Calculated properties

cluster of 3 Co atoms on a WSe$_2$ monolayer, lowest form found, unreacted with the surface by PBEsol (remark: the same calculation in r2SCAN+rVV10 missed its lab check; an atom lies within the surface; rests on an intact structure that is metastable against reacting with the surface) => reaction energy for cluster(N) → cluster(N−1) + isolated adatom, all adsorbed 0.19 eV
Cu_4/Si(100)-(2×1) with each dimer capped by one NH$_2$ and one H, all NH$_2$ groups lying along one side of the row, lowest form found, unreacted with the surface by PBEsol (remark: the same calculation in r2SCAN+rVV10 missed its lab check; an atom lies within the surface; may include a change of the surface itself; includes the cost of raising sunken adatoms to the surface; rests on an intact structure that is metastable against reacting with the surface) => reaction energy for cluster(N) → cluster(N−1) + isolated adatom, all adsorbed 0.47 eV
Rh_6 cluster on low-cristobalite SiO$_2$(101) with 4.9 single silanol groups per square nanometre, lowest form found, unreacted with the surface by r2SCAN+rVV10 (remark: this method missed its lab check; may include a change of the surface itself; rests on an intact structure that is metastable against reacting with the surface) => reaction energy for cluster(N) → cluster(N−1) + isolated adatom, all adsorbed 2.94 eV, energy to split into supported clusters of 4 and 2 atoms 4.01 eV, energy to split into supported clusters of 3 and 3 atoms 4.14 eV
a 6-atom Rh cluster on TiN(111), with a full layer of NH in the places of the next N, lowest form found, unreacted with the surface by PBEsol (remark: the same calculation in r2SCAN+rVV10 missed its lab check; rests on an intact structure that is metastable against reacting with the surface; the program warned about an electronic state; an idealized termination) => reaction energy for cluster(N) → cluster(N−1) + isolated adatom, all adsorbed 1.32 eV
supported Mo_6 cluster on bare TiC(100), lowest form found, unreacted with the surface by r2SCAN+rVV10 (remark: this method missed its lab check; the program warned about an electronic state) => reaction energy for cluster(N) → cluster(N−1) + isolated adatom, all adsorbed 1.97 eV
cluster of 3 Ta atoms on a WS$_2$ monolayer, lowest form found, unreacted with the surface by rev-vdW-DF2 (remark: the same calculation in r2SCAN+rVV10 missed its lab check; a much lower form may have been missed; rests on an intact structure that is metastable against reacting with the surface) => reaction energy for cluster(N) → cluster(N−1) + isolated adatom, all adsorbed 4.73 eV
supported Al_5 cluster on θ-TaN(0001) terminated by a complete NH layer at the next N positions, lowest form found, unreacted with the surface by RPBE (remark: the same calculation in r2SCAN+rVV10 missed its lab check; rests on an intact structure that is metastable against reacting with the surface; an idealized termination) => reaction energy for cluster(N) → cluster(N−1) + isolated adatom, all adsorbed -0.13 eV